The reaction O-H* + Zr(NMe2)4 → O-Zr(NMe2)3* + HNMe2 (Zr(NMe2)4 = tetrakis(dimethylamido)zirconium) at a full inhibitor layer of (dimethylamino)trimethylsilane (bound by SiMe3(NMe2) + H* → SiC3H9* + C2H7N; 2.8 per nm²) on amorphous SiO2 with 4.1 OH per nm² (1.45 nm² cell, gas at 10 Pa) was studied in transition-state theory on rev-vdW-DF2//r2SCAN+rVV10 (remark: not checked against measurements; one patch of a glass that a learned potential made; the slab has a lower form; with estimated vibrations), where its Arrhenius E<sub>a</sub> of the reaction from the adsorbed state at 250 °C equals 1.56 eV, its log10(k/s⁻¹) from the adsorbed state at 250 °C equals -6.3, its log k<sub>b</sub> (base 10, backward reaction, s⁻¹) at 250 °C equals 7.0 and its log10 of the reaction probability at 250 °C equals -20.5.
The reaction N-H* + MoO2Cl2 → N-MoO2Cl* + HCl at a full inhibitor layer of acetic acid (bound by AcOH + NH2* → C2H3O2* + NH3; 4.3 per nm²), less one molecule per cell, on amorphous Si<sub>3</sub>N<sub>4</sub> film surface with NH<sub>2</sub> and NH site densities of 4.3 and 4.3 nm⁻², respectively (10 Pa gas pressure, 1.16 nm² cell) was studied in transition-state theory on r2SCAN+rVV10 (remark: not checked against measurements; its edge-sharing tetrahedra may be unusually reactive; one patch of a glass that a learned potential made; the slab has a lower form; with estimated vibrations), where its Arrhenius E<sub>a</sub> of the reaction from the adsorbed state at 400 °C equals 1.16 eV, its log10 A (s⁻¹), reaction from the adsorbed state, 400 °C equals 13.2, its log10(k/s⁻¹) from the adsorbed state at 400 °C equals 4.5, its log k<sub>b</sub> (base 10, backward reaction, s⁻¹) at 400 °C equals 10.3, its activation energy from the local Arrhenius slope for gaseous product desorption at 400 °C equals 0.40 eV and its log10(A<sub>des</sub> / s⁻¹) for the gaseous product at 400 °C equals 15.4.
The reaction [C8H19O3P]* + Mo(CO)6 → [C8H19O3P]Mo(CO)5* + CO at a full inhibitor layer of octylphosphonic acid (bound by OctPO3H2 → PC8H18O3* + ½ H2; 5.4 per nm²) on bare W(110) (1.48 nm² cell, gas at 10 Pa) was studied in transition-state theory on rev-vdW-DF2//r2SCAN+rVV10 (remark: not checked against measurements; from a constrained structure, not a true saddle; with estimated vibrations), where its Arrhenius E<sub>a</sub> of the reaction from the adsorbed state at 250 °C equals 7.22 eV, its log10(k/s⁻¹) from the adsorbed state at 250 °C equals -59.5 and its log10 of the reaction probability at 250 °C equals -72.5.
The reaction Hf(NMe2)4 → C8H23HfN4* + H* (by C-H scission; Hf(NMe2)4 = tetrakis(dimethylamido)hafnium) at a full inhibitor layer of pivalic acid (bound by tBuCOOH → C5H9O2* + ½ H2; 3.8 per nm²) on Ru (0001), bare (10 Pa gas pressure, 1.57 nm² cell) was studied in transition-state theory on optB88-vdW//r2SCAN+rVV10 (remark: not checked against measurements; with estimated vibrations), where its Arrhenius E<sub>a</sub> of the reaction from the adsorbed state at 250 °C equals 1.40 eV, its log10(k/s⁻¹) from the adsorbed state at 250 °C equals -4.9, its log k<sub>b</sub> (base 10, backward reaction, s⁻¹) at 250 °C equals 7.6 and its log10 of the reaction probability at 250 °C equals -16.7.
Within transition-state theory on HSE06-D3(BJ)//r2SCAN+rVV10, the reaction O-H* + MoCl5 → O-MoCl4* + HCl at a full inhibitor layer of HCOOH (bound by HCOOH + OH* → CHO2* + H2O; 4.5 per nm²) on a-Al<sub>2</sub>O<sub>3</sub> slab with 7.2 surface OH per nm² (10 Pa gas pressure, 1.11 nm² cell) (remark: not checked against measurements; an unconfirmed saddle; one patch of a glass that a learned potential made; other bonds change too; the slab has a lower form; with estimated vibrations) is found to have an Arrhenius E<sub>a</sub> of the reaction from the adsorbed state at 400 °C of 2.13 eV, a log10(k/s⁻¹) from the adsorbed state at 400 °C of -2.7, a log k<sub>b</sub> (base 10, backward reaction, s⁻¹) at 400 °C of 6.6 and a log10 of the reaction probability at 400 °C of -10.5.